First-principles data

| Crystal | Functional | Remark | Thermochemical reaction threshold ΔE(0 K) [eV] |
|---|---|---|---|
| dissociative electron attachment to gas-phase HfF3 yielding HfF2⁻ + F | ωB97M-V//ωB97X-D3(BJ) | not checked against measurements | 5.78 |